DFT results

rev-vdW-DF2 gives adsorbed CO₂ on Ir(111) with preadsorbed F at 13.6 atoms/nm² (lateral cell area: 1.03 nm²) a shortest bond from adsorbate O to surface Ir of 2.14 Å and a longest O-C bond length within the adsorbate of 1.19 Å.